First-principles data

crystal & symmetry & system & experimental value & theory & energy of formation [eV/atom] \\
\hline
KNa2BP2 & I4/mmm & - & - & r2SCAN+rVV10 & -0.47 \\
MnV2O4 & I41/amd & - & - & r²SCAN & -2.48 \\
YMn4Au3 & P4/mmm & - & - & r²SCAN & -0.44 \\
YPtGe & P63/mmc & - & - & r²SCAN & -1.18 \\
Th2NF5 & I41/amd & - & - & r2SCAN+rVV10 & -3.91 \\
TlCu(SO4)2 & P-3 & - & - & r²SCAN & -1.22 \\
Na2AgInF7 & Imma & - & - & r²SCAN & -2.44 \\
LaInF6 & C2 & - & - & r²SCAN & -3.60 \\
Lu2YCo6 & R-3m & NSP calculation & - & r²SCAN & 0.01 \\
MoMnP2 & P63/mmc & - & - & r²SCAN & -0.63 \\
alpha-ditungsten carbide & P-3m1 & - & formation enthalpy -26.4 kJ/mol (298 K) & r2SCAN+rVV10 & 0.05 \\
Cs2BaBr4 & P-4 & - & - & r2SCAN+rVV10 & -2.25 \\
Gd15YO20Se4 & P3m1 & - & - & r²SCAN & -3.51 \\
SrCd2As2 & I4/mmm & - & - & r²SCAN & -0.64 \\
(C2H6O)2(Br2) & C2 & - & - & r2SCAN+D4 & -0.36 \\
Rb3CrI5Cl & Pm & - & - & r2SCAN+rVV10 & -1.36 \\
Ni2In-type CaH2 & P63/mmc & - & CaH2 (Pnma): formation enthalpy -186 kJ/mol (298 K, standard heat of formation) & r²SCAN & -0.61 \\
BaFe(CO3)2 & C2/m & - & - & r2SCAN+U & -2.05 \\
Rb2CoO3 & Cmcm & - & - & r2SCAN+rVV10 & -1.48 \\
Li5MnO6 & C2/m & - & - & r2SCAN+U & -1.70 \\
KV2O4 & C2/m & - & - & PBE & -2.23 \\
huntite-type yttrium iron borate & R32 & - & - & r²SCAN & -2.41 \\
CsLiO & I4/mmm & - & - & r²SCAN & -1.44 \\
MnVO4 & P21/c & - & - & r2SCAN+rVV10 & -2.39 \\
AgAlB4S8 & C2 & - & - & r²SCAN & -0.53 \\
nickel selenate (NiSeO4) & Cmcm & - & - & r2SCAN+rVV10 & -0.93 \\
Fe2Mo3O8 & R3m & - & - & r2SCAN+U & -1.68 \\
K5AuBi2 & I4/mcm & - & - & r2SCAN+rVV10 & -0.39 \\
AgIn3As2Te2 & Pmc21 & - & - & r2SCAN+rVV10 & -0.32 \\
CrV2O7 & C2 & - & - & r2SCAN+U & -2.17 \\
MgP2H4 & P-4m2 & - & - & r²SCAN & -0.21 \\
magnesium tellurite (MgTeO3) & P21/c & - & - & PBE & -1.73 \\